Computed values

When Gd$_{3}$NO$_{3}$ (I4$_{1}$32) is calculated with DFT-r2SCAN, the ρ$_{calc}$ is 7.58 g cm⁻³, the formation energy with respect to competing phases is 148 meV per atom and the atomisation energy per atom is 6.64 eV/atom. When SrLaZnTl intermetallic (P-1) is calculated with DFT-r2SCAN, the ρ$_{calc}$ is 6.48 g cm⁻³, the formation energy with respect to competing phases is 37 meV per atom, the atomisation energy per atom is 2.72 eV/atom and the electronic density of states at the Fermi level N(E$_{F}$) is 0.63 per eV per atom. When Cu2In2SnS5 (P1) is calculated with optB86b-vdW, the ρ$_{calc}$ is 4.72 g cm⁻³. We ran DFT-r2SCAN on the mercury fluoride HgF$_{2}$ (P4$_{2}$/mnm) and found that its ρ$_{calc}$ is 7.90 g cm⁻³, its formation energy with respect to competing phases is 49 meV per atom and its atomisation energy per atom is 2.28 eV/atom. Experimentally, HgF2 (Fm-3m) has a cohesive energy of 2.25 eV per atom (heats of formation). When AlAs$_{4}$GaGeHg (I-4) is calculated with DFT-r2SCAN, the ρ$_{calc}$ is 5.80 g cm⁻³, the formation energy with respect to competing phases is 36 meV per atom and the atomisation energy per atom is 3.04 eV/atom. When ZnBe3O4 (I-42m) is calculated with DFT-r2SCAN, the ρ$_{calc}$ is 4.10 g cm⁻³, the formation energy with respect to competing phases is 83 meV per atom and the atomisation energy per atom is 5.59 eV/atom. When the rubidium scandium sulfide RbScS$_{2}$ (P6$_{3}$/mmc) is calculated with r²SCAN+rVV10, the ρ$_{calc}$ is 3.37 g cm⁻³, the formation energy with respect to competing phases is -61 meV per atom and the atomisation energy per atom is 4.82 eV/atom. We ran DFT-r2SCAN on the lanthanum nickel carbide La$_{5}$Ni$_{4}$C$_{4}$ (I-4m2) and found that its ρ$_{calc}$ is 6.39 g cm⁻³, its formation energy with respect to competing phases is 10 meV per atom, its atomisation energy per atom is 5.59 eV/atom and its electronic density of states at the Fermi level N(E$_{F}$) is 0.48 per eV per atom. We ran r²SCAN+U on Tl2VO3 (P21/m) and found that its ρ$_{calc}$ is 7.28 g cm⁻³ and its formation energy with respect to competing phases is 45 meV per atom. When the tantalum molybdenum oxide Ta$_{2}$MoO$_{6}$ (P4$_{2}$/mnm) is calculated with DFT-r2SCAN, the ρ$_{calc}$ is 8.69 g cm⁻³, the formation energy with respect to competing phases is 87 meV per atom and the atomisation energy per atom is 6.96 eV/atom. When AlC$_{2}$N$_{4}$Na (Pnma) is calculated with r²SCAN+rVV10, the ρ$_{calc}$ is 1.99 g cm⁻³, the formation energy with respect to competing phases is 84 meV per atom and the atomisation energy per atom is 5.51 eV/atom. When TiIrSbO6 (P42nm) is calculated with DFT-r2SCAN, the ρ$_{calc}$ is 7.64 g cm⁻³, the formation energy with respect to competing phases is 26 meV per atom and the atomisation energy per atom is 5.39 eV/atom. We ran DFT-r2SCAN on B$_{3}$O$_{6}$Tb (Pbcn) and found that its ρ$_{calc}$ is 4.89 g cm⁻³ and its formation energy with respect to competing phases is 26 meV per atom. When HfTaN (P4/nmm) is calculated with DFT-PBEsol, the ρ$_{calc}$ is 14.93 g cm⁻³, the formation energy with respect to competing phases is 47 meV per atom and the electronic density of states at the Fermi level N(E$_{F}$) is 0.49 per eV per atom. When ZnHf2Zr3Ta2O16 (P-1) is calculated with DFT-r2SCAN, the ρ$_{calc}$ is 8.36 g cm⁻³ and the atomisation energy per atom is 7.22 eV/atom. When the barium lutetium oxide BaLu$_{2}$O$_{4}$ (Pnma) is calculated with DFT-r2SCAN, the ρ$_{calc}$ is 8.82 g cm⁻³, the formation energy with respect to competing phases is -1 meV per atom and the atomisation energy per atom is 6.73 eV/atom. When BaF$_{2}$O$_{3}$W (Pbcm) is calculated with DFT-r2SCAN, the ρ$_{calc}$ is 5.96 g cm⁻³, the formation energy with respect to competing phases is 37 meV per atom and the atomisation energy per atom is 5.99 eV/atom. When the strontium magnesium telluride SrMg$_{3}$Te$_{4}$ (P3m1) is calculated with DFT-r2SCAN, the ρ$_{calc}$ is 3.95 g cm⁻³, the formation energy with respect to competing phases is 82 meV per atom and the atomisation energy per atom is 3.22 eV/atom. We ran DFT-r2SCAN on the barium gold tin telluride BaAu$_{2}$SnTe$_{4}$ (I222) and found that its ρ$_{calc}$ is 6.76 g cm⁻³, its formation energy with respect to competing phases is 17 meV per atom and its atomisation energy per atom is 3.29 eV/atom. We ran r²SCAN+U on NiGe2SiO7 (P1) and found that its ρ$_{calc}$ is 4.95 g cm⁻³ and its formation energy with respect to competing phases is 58 meV per atom. When Hg$_{2}$O$_{7}$Sb$_{2}$ (C2/c) is calculated with DFT-r2SCAN, the ρ$_{calc}$ is 8.94 g cm⁻³, the formation energy with respect to competing phases is 19 meV per atom and the atomisation energy per atom is 3.52 eV/atom. We ran DFT-r2SCAN on PON (I212121) and found that its ρ$_{calc}$ is 2.71 g cm⁻³, its formation energy with respect to competing phases is -56 meV per atom and its atomisation energy per atom is 4.96 eV/atom. We ran r²SCAN+rVV10 on the cesium zinc indium telluride CsZnInTe$_{3}$ (C2/c) and found that its ρ$_{calc}$ is 5.12 g cm⁻³, its formation energy with respect to competing phases is 3 meV per atom and its atomisation energy per atom is 2.89 eV/atom. When Pd4Pt16As5Se11 (P1) is calculated with DFT-r2SCAN, the ρ$_{calc}$ is 11.85 g cm⁻³ and the atomisation energy per atom is 4.51 eV/atom.